Calculated properties

SiMe3Cl adsorbed on hydroxylated α-Al2O3(0001), with 5.1 terminal OH and 5.1 bridging OH per nm² (coverage 0.73 per nm², reacted: split into SiC3H9 (on O) and Cl (on Al), 1 Si-Cl bond opened) was studied in r2SCAN+rVV10 (remark: not checked against measurements; other products may be lower), where its reactive adsorption energy from the gas (negative if exothermic) equals -1.57 eV.
Within HSE06-D3//r2SCAN+rVV10, Si2H6/wz-ZnO(10-10) (clean) (coverage 0.75 per nm², reacted: split into Si2H4 (on O and Zn) and 2 × H (on Zn), 2 Si-H bonds opened) (remark: not checked against measurements; other products may be lower) is found to have a reactive adsorption energy from the gas (negative if exothermic) of -2.57 eV.